Calculated properties

| crystal | system | theory | remark | log10 of net reaction events per site per second at 150 °C, disregarding competing reactions | log10 of net reaction events per site per second at 250 °C, disregarding competing reactions | log10 of net reaction events per site per second at 350 °C, disregarding competing reactions |
|---|---|---|---|---|---|---|
| a-SiO2 (4.1 OH/nm²) | reaction O-H* + HfCp(NMe2)3 → O-Hf(C5H5)(NMe2)2* + HNMe2 (HfCp(NMe2)3 = (cyclopentadienyl)tris(dimethylamido)hafnium) at a full inhibitor layer of methanesulfonic acid (bound by MeSO3H + OH* → CH3SO3* + H2O; 3.4 per nm²), 1.45 nm² surface unit cell, gas-phase pressure of 10 Pa | transition-state theory on r2SCAN+rVV10 | not checked against measurements; a spectator ligand has slipped on or left its metal; from a constrained structure, not a true saddle; one patch of a glass that a learned potential made; the slab has a lower form; with estimated vibrations | -23.7 | -20.1 | -17.7 |